Simulation summary

| Compound | Symmetry | Functional | Density of states within about 0.4 eV of the Fermi level [states/eV per atom] |
|---|---|---|---|
| Ru2TaMg | Fm-3m, No. 225 | r²SCAN | 0.700 |